We ran r²SCAN on ScNi (space group Pm-3m, No. 221) and found that its root-mean-square Fermi speed ⟨v_F²⟩^(1/2) is 6.26 10⁵ m/s, its Drude plasma frequency for E ∥ a is 6.58 eV, its plasma frequency ω_p along b is 6.58 eV and its ω_p (E ∥ c) is 6.58 eV.

When WSi (space group P213) is calculated with r²SCAN, the root-mean-square Fermi speed ⟨v_F²⟩^(1/2) is 4.25 10⁵ m/s, the Drude plasma frequency for E ∥ a is 4.11 eV, the plasma frequency ω_p along b is 4.11 eV and the ω_p (E ∥ c) is 4.11 eV.

When Zr4AlC3 (space group P6_3/mmc, No. 194) is calculated with r²SCAN, the root-mean-square Fermi speed ⟨v_F²⟩^(1/2) is 5.47 10⁵ m/s, the Drude plasma frequency for E ∥ a is 3.60 eV, the plasma frequency ω_p along b is 3.60 eV and the ω_p (E ∥ c) is 1.66 eV.

We ran r²SCAN on ordered Zr0.5Ti0.5Pt3 (space group P6_3/mmc, No. 194) and found that its root-mean-square Fermi speed ⟨v_F²⟩^(1/2) is 3.85 10⁵ m/s, its Drude plasma frequency for E ∥ a is 1.37 eV, its plasma frequency ω_p along b is 1.37 eV and its ω_p (E ∥ c) is 2.42 eV.

We ran r²SCAN on Nb3Mo (space group Fm-3m, No. 225) and found that its root-mean-square Fermi speed ⟨v_F²⟩^(1/2) is 6.75 10⁵ m/s, its Drude plasma frequency for E ∥ a is 8.55 eV, its plasma frequency ω_p along b is 8.55 eV and its ω_p (E ∥ c) is 8.55 eV.

We ran r²SCAN on Sc2CoIn8 (space group P4/mmm, No. 123) and found that its root-mean-square Fermi speed ⟨v_F²⟩^(1/2) is 6.24 10⁵ m/s, its Drude plasma frequency for E ∥ a is 4.73 eV, its plasma frequency ω_p along b is 4.73 eV and its ω_p (E ∥ c) is 3.03 eV.

We ran r²SCAN on Cu3In (space group P6_3/mmc, No. 194) and found that its root-mean-square Fermi speed ⟨v_F²⟩^(1/2) is 10.58 10⁵ m/s, its Drude plasma frequency for E ∥ a is 7.96 eV, its plasma frequency ω_p along b is 7.96 eV and its ω_p (E ∥ c) is 8.36 eV.

We ran r²SCAN on hP16-WB3 (space group P63/mmc) and found that its root-mean-square Fermi speed ⟨v_F²⟩^(1/2) is 6.79 10⁵ m/s, its Drude plasma frequency for E ∥ a is 2.53 eV, its plasma frequency ω_p along b is 2.53 eV and its ω_p (E ∥ c) is 3.50 eV.

We ran r²SCAN on Mo2CrB2 (space group P4/mbm, No. 127) and found that its root-mean-square Fermi speed ⟨v_F²⟩^(1/2) is 2.73 10⁵ m/s, its Drude plasma frequency for E ∥ a is 3.26 eV, its plasma frequency ω_p along b is 3.26 eV and its ω_p (E ∥ c) is 2.58 eV.

We ran r²SCAN on 2H-NbSe2 (space group P6_3/mmc, No. 194) and found that its root-mean-square Fermi speed ⟨v_F²⟩^(1/2) is 2.20 10⁵ m/s, its Drude plasma frequency for E ∥ a is 1.35 eV, its plasma frequency ω_p along b is 1.35 eV and its ω_p (E ∥ c) is 1.05 eV.

We ran r²SCAN on Pt5ZnP (space group P4/mmm, No. 123) and found that its root-mean-square Fermi speed ⟨v_F²⟩^(1/2) is 5.13 10⁵ m/s, its Drude plasma frequency for E ∥ a is 4.35 eV, its plasma frequency ω_p along b is 4.35 eV and its ω_p (E ∥ c) is 4.24 eV.

When Ti3Nb (space group Pmmn) is calculated with r²SCAN, the root-mean-square Fermi speed ⟨v_F²⟩^(1/2) is 3.02 10⁵ m/s, the Drude plasma frequency for E ∥ a is 3.80 eV, the plasma frequency ω_p along b is 3.80 eV and the ω_p (E ∥ c) is 4.18 eV.